First-principles data

TaNbMoMn [F-43m]; hybrid DFT (HSE06); density of electronic states g(E) within roughly 0.4 eV on either side of the Fermi level 0.628 states/eV per atom
Mg₃Sc₂Au₂Zn [P4̄m2], neutral antisite Au on the Sc sublattice, 32-atom host supercell; DFT (PBEsol); density of electronic states g(E) within roughly 0.4 eV on either side of the Fermi level 0.510 states/eV per atom
In₃Ga₄P₄As₃ [R3m], neutral In vacancy defect (next to 3 As and 1 P), 42-atom host supercell; r2SCAN+rVV10; computed HOMO-LUMO energy gap ΔEHL 0.000 eV
Mg₆RhBi₂ (101̄0) [P6̄2m], d_slab = 14.0 Å; DFT (r2SCAN); density of electronic states g(E) within roughly 0.2 eV on either side of the Fermi level 0.198 states/eV per atom
D0a NbNi₃ (001), d_slab = 13.5 Å; SevenNet-l3i5 (machine-learned potential); surface energy 2.2 J/m2
TiTa₂Te₄ [C2/m]; DFT (r2SCAN); computed band gap 0.0 eV
double perovskite Ba₂YMoO₆ (110), d_slab = 11.8 Å; DFT (r2SCAN); density of electronic states g(E) within roughly 0.2 eV on either side of the Fermi level 0.533 states/eV per atom
Be2Ru [P63/mmc], neutral Ru-on-Be antisite (site 1 of 2), 36-atom cell; DFT (r2SCAN); density of electronic states g(E) within roughly 0.4 eV on either side of the Fermi level 0.619 states/eV per atom